First-principles data

Compound; System; Functional; Shortest bond from adsorbate N to surface Ru [Å]; Longest N-H bond length within the adsorbate [Å]
NH2 adsorbed on Ru(0001) with an O precoverage of 5.9 nm⁻²; A = 1.02 nm²; rev-vdW-DF2; 2.12; 1.03